First-principles data

We ran PBEsol on HSE06 geometries on a substitutional Sb impurity at the N site (Sb_N) in GaN (gallium mononitride) (spin-1/2 center with charge +1 and roughly C1 symmetry) and found that its total net spin on gallium atoms is 0.18 electrons, its total net spin on nitrogen atoms is 0.49 electrons and its total net spin on antimony atoms is 0.33 electrons.
We ran DD-PBE0 on HSE06 geometries on an indium–oxygen divacancy (V_In–V_O) in InGaZnO4 (indium gallium zinc oxide) in P2/m (Ga and Zn ordered in rows, charge 0, spin 1/2, on the In site with 6 O at a mean 2.19 Å and the O site with 3 In and 1 Zn at a mean 2.12 Å, about Cs symmetry) and found that its total net spin on gallium atoms is 0.00 electrons, its total net spin on indium atoms is -0.01 electrons, its total net spin on oxygen atoms is 1.00 electrons and its total net spin on zinc atoms is 0.01 electrons.
We ran r2SCAN on HSE06 geometries on a Ga–vacancy defect pair (Ga_Zn–V_Zn) in ZnO (zinc monoxide) (net charge +1, S = 1 spin state, roughly Cs-symmetric) and found that its total net spin on gallium atoms is 0.00 electrons, its total net spin on oxygen atoms is 1.83 electrons and its total net spin on zinc atoms is 0.17 electrons.
When a substitutional Ga impurity at the Hf site (Ga_Hf) in HfZrO4 (hafnium zirconate) in Pc (polar orthorhombic phase, Hf and Zr in alternate (001) planes, charge +1, spin 1, about C1 symmetry) is calculated with DFT-HSE06 (remark: a lower, rearranged state exists), the total net spin on gallium atoms is -0.01 electrons, the total net spin on hafnium atoms is -0.03 electrons, the total net spin on oxygen atoms is 2.07 electrons and the total net spin on zirconium atoms is -0.03 electrons.
When Ga on Ti's site in rutile TiO2 in P42/mnm (charge 0, spin 1/2, about C1 symmetry) is calculated with r2SCAN on HSE06 geometries, the total net spin on gallium atoms is -0.01 electrons, the total net spin on oxygen atoms is 1.08 electrons and the total net spin on titanium atoms is -0.07 electrons.
When Mn on Ga's site in β-Ga2O3 in C2/m (charge 0, spin 2, on the Ga site with 6 O at a mean 2.00 Å, about C1 symmetry) is calculated with DFT-HSE06, the total net spin on gallium atoms is 0.03 electrons, the total net spin on manganese atoms is 3.77 electrons and the total net spin on oxygen atoms is 0.19 electrons.
When a substitutional Ga impurity at the Si site (Ga_Si) in low quartz (silicon(IV) oxide) (spin-1/2 center with charge 0 and roughly C1 symmetry) is calculated with PBEsol on HSE06 geometries (remark: HSE06, which gave the structure, may spread the hole too far), the total net spin on gallium atoms is -0.01 electrons, the total net spin on oxygen atoms is 1.02 electrons and the total net spin on silicon atoms is -0.01 electrons.